[r2SCAN+rVV10] Cd2 In8 Pb1 Se20 Zn4 (space group #1): bulk modulus = 37 GPa
[G0W0@r2SCAN (with r2SCAN's spin-orbit coupling added)] Al2 As1 Ga3 O10 (space group #148): calculated least direct gap by G0W0 with spin-orbit coupling = 5.14 eV, calculated excess of the least direct gap over the band gap by G0W0 with spin-orbit coupling = 0.33 eV
[r2SCAN+U] Lu1 Mn7 O24 Y8 (space group #2): bulk modulus = 172 GPa
[DFT (PBEsol)] Nb4VS4 (space group C2/m): bulk modulus = 147 GPa
[DFT (r2SCAN)] Co2 Cr1 Pd4 (space group #12): largest atomic moment = 3.36 μB, magnetisation = 0.57 T, size of the spin polarisation at Fermi level = 38 %, lead of parallel spins over the best other order = -54 meV per magnetic atom
[r2SCAN+U ΔSCF, scaled to measurement] Li2 O4 Si1 Sr1 (space group #121): estimated energy of Ce³⁺'s lowest 4f-5d absorption = 3.51 eV
[HSEsol] Mg8Cd8Zn15SiTe32 (space group P-4): volume = 30.9 Å³ per atom
[DFT (r2SCAN)] Os1 Si2 (space group #12), dilute P impurity: heat of solution of P = 0.24 eV, heat of solution of P at saturation = 0.74 eV, change of volume by one atom of P = -0.9 Å³, excess of the heat at saturation over that from the element = 0.50 eV
[DFT (r2SCAN)] Al3W8N16 (space group R-3m): volume = 9.6 Å³ per atom
[G0W0@r2SCAN] BaSr2As2S6 (space group Cc), against: CdTe: calculated band gap by G0W0 = 3.44 eV
[DFT (r2SCAN)] Co7 Cu2 Fe1 Te2 (space group #164): shear modulus = 25 GPa, Young's modulus = 66 GPa
[DFT (r2SCAN)] Ba1 Ca1 Cs4 H8 (space group #129): density = 3.40 g/cm³, energy above competing phases = 25 meV/atom, cohesive energy = 2.23 eV/atom
[r2SCAN, from the Fermi surface] Al2 Co1 Ru2 Ti1 (space group #164): mean plasma frequency = 3.84 eV
[DFT (r2SCAN)] layered LiCrO2 (space group R-3m), neutral O vacancy, O-rich: formation energy = 5.40 eV
[DFT (r2SCAN)] Cu1 Ge3 Ni2 (space group #65): shear modulus = 53 GPa, Young's modulus = 141 GPa
[DFT (r2SCAN)] C1 N4 Ta5 (space group #194): magnetic moment = 0.00 μB per atom